First-principles data

formula  space group  system  functional  calculated energy gap [eV]  lab value
In2Ga3As5  I-4m2  [110] axis strained uniaxially by +2.25%  rev-vdW-DF2  0.00  Ga0.6In0.4As (alloy, F-43m): band gap = 0.9 eV (polycrystal, direct, n-type, extrapolated to 0 K, optical absorption)
IrPtGeSi  P2_1/m  -  DFT-PBE  0.00  -
La2Pt3Pd3  P-4m2  biaxial ε_∥ = +2%, (100) plane  PW91  0.00  -
wurtzite AlSb  P6_3mc  biaxial ε_∥ = +1.5%, (0001) plane  GW (G₀W₀@PBE)  1.44  unstrained AlSb (F-43m): band gap = 1.63 eV (300 K, bulk)
Ti4Si3Ge  P2/m  biaxial ε_∥ = +2%, (100) plane  WC  0.00  -
CrTiCN  Cm  -1.5% biaxial strain in the (001) plane  r2SCAN+rVV10  0.00  -
TiSi2O6  C222  -  HSEsol  6.00  -
Sn4SiC3  Pmm2  -  rVV10  0.00  -